a Si dangling bond (backed by three O) with added F near the interface of SiO2 on Si(110) (4.3 Å into the amorphous SiO2 from interface 2) was studied in hybrid DFT (HSE06) (remark: one site in one model; shallow levels aren't counted; a lower structure may be missing), where its stable charge state throughout the Si band gap equals 0.00 e.
Within DFT (r2SCAN), a Si dangling bond (backed by two Si and one O) with B in place of the Si near the interface of HfO2/SiO2 on Si(001) (interface 1 (SiO<sub>2</sub> on the upper Si(001) face), 0.6 Å into the Si) (remark: one site in one model; shallow levels aren't counted) is found to have a stable charge state throughout the Si band gap of 0.00 e.
a Si dangling bond (backed by two N and one O) with added NH2 near the interface of Si4O5N2 on Si(001) (1.9 Å deep in a-Si<sub>4</sub>O<sub>5</sub>N<sub>2</sub>, measured from interface 1) was studied in DFT (r2SCAN) (remark: one site in one model; shallow levels aren't counted; a lower structure may be missing), where its stable charge state throughout the Si band gap equals 0.00 e.
a Si dangling bond (backed by three Si) with added F near the interface of HfO2 on Si(001) (0.6 Å into the Si from interface 1, the upper (001) face of Si against HfO2) was studied in DFT (r2SCAN) (remark: one site in one model; shallow levels aren't counted; a lower structure may be missing), where its stable charge state throughout the Si band gap equals 0.00 e.